First-principles data

Sr₂P₂O₇ (strontium pyrophosphate) (space group P1̄, triclinic) was studied in HSE06 (remark: without LO-TO splitting), where its top optical phonon equals 1195 cm⁻¹.

zinc-blende mercury telluride was studied in r²SCANh, where its net moment equals 0.00 μB per atom.